Calculated properties

Calculations on intermetallic MgPt3Ga3 [R-3] with r²SCAN yield a lightness (L*) of 80, a redness (a*) of 0.00, a yellowness (b*) of 1 and a chroma in the CIE L*a*b* colour space of 1. With r2SCAN+rVV10, we obtain for the ruthenium iridium antimonide RuIrSb6 [C2/m] a mean Bader atomic volume of ruthenium of 19.7 Å^3, a mean Bader atomic volume of iridium of 22.8 Å^3 and a mean Bader atomic volume of antimony of 26.1 Å^3. With r2SCAN+rVV10, we obtain for the barium strontium bismuth oxide Ba2Sr5Bi3O2 [I4/mmm] a J_s of 0.025 T and a degree of spin polarisation at the Fermi energy of 69 %. Calculations on intermetallic IrAl3 [P6_3/mmc] with r²SCAN yield a Fermi-level DOS projected onto Ir 5d orbitals (per eV per Ir atom) of 0.20 and a Fermi-level DOS projected onto Al 3p orbitals (per eV per Al atom) of 0.15.